DFT results

We ran scalar-relativistic LDA on a free pair of neutral oxygen and gold atoms (lowest electronic state found, relative to the separate atoms) (remark: not checked against measurements) and found that its V(r = 1.1 Å) is 32.54 eV, its V(r = 1.2 Å) is 16.98 eV, its V(r = 1.3 Å) is 7.538 eV, its V(r = 1.4 Å) is 1.973 eV, its V(r = 1.5 Å) is -1.161 eV and its V(r = 1.6 Å) is -2.796 eV.

When the step edge parallel to [3-31] between (110) terraces of molybdenum disilicide (C11b structure, unreconstructed, one layer high, from the vicinal (2 1 -3) surface with terraces 3.4 Å wide) is calculated with r2SCAN+rVV10 on rescaled PBEsol geometries (remark: such dipoles came out smaller than the few measured ones), the step dipole moment per repeat unit (positive when it reduces the work function) is -0.061 D.